Simulation summary

formula, symmetry, system, theory, κ_lat (a axis) [W/(m·K)], lattice thermal conductivity along the b axis [W/(m·K)], c-axis phonon thermal conductivity kph [W/(m·K)], expt.
silica, #122, at a temperature of 300 K, r²SCAN, 18, 18, 14, "SiO2 (quartz, P3121): thermal conductivity 11 W/(m K) (single crystal, along c, 273 to 290 K); SiO2 (α-quartz, P3121): thermal conductivity 6.5 W/(m K) (single crystal, in the basal plane)"